DFT results

According to DFT (r2SCAN), a (10-10)-oriented BiTiSbO₆ surface (space group P-31c) (terminated by half a plane of Bi₂O₄, with TiSb beneath) has a scalar surface stress ½ Tr f (positive if tensile) of -0.2 N/m. According to DFT (r2SCAN), a (010)-oriented Ba₄In₆O₁₃ surface (space group Iba2) (InO-terminated, with O beneath) has a scalar surface stress ½ Tr f (positive if tensile) of 0.8 N/m. At the r2SCAN+rVV10 level, the (100) face of tellurite (TeO₂) (terminated by half a plane of Te, with half a plane of O, half a plane of O, half a plane of O, half a plane of O, half a plane of Te and Te beneath) shows a scalar surface stress ½ Tr f (positive if tensile) of 0.0 N/m. At the r2SCAN+rVV10 level, a (110)-oriented InTeS surface (space group P2₁/c) (Te-terminated, with 2 S beneath) shows a scalar surface stress ½ Tr f (positive if tensile) of 0.8 N/m. At the DFT (r2SCAN) level, a (100)-oriented Pt₂HfSi surface (space group Cmcm) (Pt₂HfSi-terminated, with Pt₂HfSi beneath) shows a scalar surface stress ½ Tr f (positive if tensile) of 1.6 N/m. At the DFT (r2SCAN) level, a (011)-oriented Y₆GaAl₂ surface (space group Immm) (terminated by half a plane of Ga, with YAl beneath) shows a scalar surface stress ½ Tr f (positive if tensile) of 0.9 N/m. At the r2SCAN+rVV10 level, the (110) surface of FeC6H2O4N2·2H2O (space group P-1) (ending in 2 H over O and FeC6H2O4N2) shows a scalar surface stress ½ Tr f (positive if tensile) of 0.2 N/m. At the DFT (r2SCAN) level, a (110)-oriented BaSrMg₂ surface (space group Fm-3m) (BaSrMg₂-terminated, with BaSrMg₂ beneath) shows a scalar surface stress ½ Tr f (positive if tensile) of 0.1 N/m. At the DFT (r2SCAN) level, a (001)-oriented Mg₅AgIn₄ surface (space group P4/mmm) (terminated by half a plane of Mg, with In, Mg, In, Mg and Ag beneath) shows a scalar surface stress ½ Tr f (positive if tensile) of -0.7 N/m. At the DFT (r2SCAN) level, a (01-12)-oriented Chevrel phase YbMo₆Se₈ surface (Se-terminated, with half a plane of Se and Mo beneath) shows a scalar surface stress ½ Tr f (positive if tensile) of 0.7 N/m. According to DFT (r2SCAN), a (001)-oriented PuPt surface (space group Cmcm) (PuPt-terminated, with PuPt beneath) has a scalar surface stress ½ Tr f (positive if tensile) of 0.8 N/m. According to DFT (r2SCAN), a (010)-oriented Co₃Al₂Si₃ surface (space group P-1) (Si-terminated, with Al beneath) has a scalar surface stress ½ Tr f (positive if tensile) of 3.6 N/m.